polar orthorhombic (Pca21) ZrO2 with Mg on 9.38% of the cation sites and compensating vacancies on 4.69% of the O sites, stress-free, one quasi-random Zr29Mg3O61 cell by DFT-r2SCAN (remark: not checked against measurements; a more distorted form of the stress-free polar phase is lower) -> calculated band gap (counting any defect levels) 4.03 eV
Sc-doped m-ZrO2 (P21/c), 12.5 cat% Sc, with 3.12% compensating O vacancies, stress-free, one quasi-random Zr28Sc4O62 cell by DFT (LDA) (remark: not checked against measurements) -> calculated band gap (counting any defect levels) 3.39 eV
25 cation% Y-doped layered hexagonal AlN (buckling suppressed, dopants filling complete columns parallel to c), stress-free, Al36Y12N48 cell by HSE06 on r2SCAN+rVV10 geometries (remark: this method missed its lab check) -> calculated band gap (counting any defect levels) 2.46 eV
Ca-doped m-Hf0.5Zr0.5O2 (P21/c), 6.25 cat% Ca, with 3.12% compensating O vacancies, clamped to the polar phase's (001) plane at -2% biaxial strain, in its own lowest orientation, one quasi-random Hf15Zr15Ca2O62 cell by HSE06 on r2SCAN+rVV10 geometries (remark: not checked against measurements) -> calculated band gap (counting any defect levels) 5.37 eV
rocksalt MgO with 2 Mg replaced by Ca in a supercell of 16 formula units, one quasi-random cell, stress-free, space group Fmmm by HSE06 on r2SCAN+rVV10 geometries (remark: not checked against measurements) -> calculated band gap 6.31 eV
antipolar orthorhombic Pbca ZrO2 with a neodymium cation fraction of 6.25% and a compensating oxygen-vacancy concentration of 1.56% of O sites, stress-free, one quasi-random Zr30Nd2O63 cell by HSE06 on r2SCAN+rVV10 geometries (remark: not checked against measurements; 4f levels left out) -> calculated band gap (counting any defect levels) 4.94 eV
wurtzite-structure GaN with 16.7% of its cation sites occupied by Y, (0001) film at -3% biaxial strain, one quasi-random Ga40Y8N48 cell by HSE06 on r2SCAN+rVV10 geometries (remark: this method missed its lab check) -> calculated band gap (counting any defect levels) 3.28 eV
wurtzite-structure AlN with 33.3% of its cation sites occupied by Sc, (0001) film at -1% biaxial strain, one quasi-random Al32Sc16N48 cell, lowest unconstrained path found for polarization reversal in 48 formula units by HSE06 on r2SCAN+rVV10 geometries -> calculated band gap (at the transition state) 4.37 eV
cubic zinc-blende AlN with 16.7% of the cations substituted by B, stress-free, one quasi-random Al40B8N48 cell by HSE06 on r2SCAN+rVV10 geometries (remark: this method missed its lab check) -> calculated band gap (counting any defect levels) 4.39 eV
monoclinic P21/c Hf0.5Zr0.5O2 doped with 6.25% Ce on the cation sites, clamped to the polar phase's (111) plane at +2% biaxial strain, in its own lowest orientation, one quasi-random Hf15Zr15Ce2O64 cell by DFT (LDA) (remark: not checked against measurements) -> calculated band gap (counting any defect levels) 2.33 eV
polar orthorhombic (Pca21) Hf0.5Zr0.5O2 with Sm on 6.25% of the cation sites and compensating vacancies on 1.56% of the O sites, stress-free, one quasi-random Hf15Zr15Sm2O63 cell by DFT-PBEsol (remark: not checked against measurements; 4f levels left out) -> calculated band gap (counting any defect levels) 3.37 eV
polar orthorhombic (Pca21) HfO2 with V on 12.5% of the cation sites and compensating vacancies on 3.12% of the cation sites, stress-free, one quasi-random Hf27V4O64 cell, uniform polarization reversal with oxygen crossing the cation planes, through Pbcm by HSE06 on r2SCAN+rVV10 geometries -> calculated band gap (at the transition state) 2.86 eV
the 180° domain wall on (11-20) in R3c LiNbO3, the Y wall, at +1% biaxial strain across the polar axis by HSE06 on r2SCAN+rVV10 geometries (remark: not checked against measurements) -> calculated band gap (of a single domain, on the supercell's k-mesh) 5.00 eV, calculated band gap (with the walls, on the supercell's k-mesh) 4.50 eV, valence band edge relative to a single domain's 0.07 eV, conduction band edge relative to a single domain's -0.43 eV
orthorhombic Pca2_1 ZrO2:Si with Si on 6.25% of cation sites and the dopants put into adjacent cation planes in turn, the planes normal to the polar phase's c axis, stress-free, Zr30Si2O64 cell, uniform polarization reversal with oxygen crossing the cation planes, through Pbcm by HSE06 on r2SCAN+rVV10 geometries -> calculated band gap (at the transition state) 4.81 eV
polar orthorhombic (Pca21) Hf0.5Zr0.5O2 with Ca on 3.12% of the cation sites and compensating vacancies on 1.56% of the O sites, clamped to the polar phase's (001) plane at +3% biaxial strain, in its own lowest orientation, one quasi-random Zr16Hf15CaO63 cell by DFT-PBEsol (remark: not checked against measurements) -> calculated band gap (counting any defect levels) 3.63 eV
monoclinic P21/c HfO2 doped with 6.25% Ti on the cation sites, clamped to the polar phase's (111) plane at -2% biaxial strain, in its own lowest orientation, one quasi-random Hf30Ti2O64 cell by HSE06 on r2SCAN+rVV10 geometries (remark: not checked against measurements; the monoclinic phase is strongly distorted) -> calculated band gap (counting any defect levels) 4.98 eV